Simulation summary

Cs2KOBr (P4/mmm, tetragonal) / AM05 / calculated energy gap 0.59 eV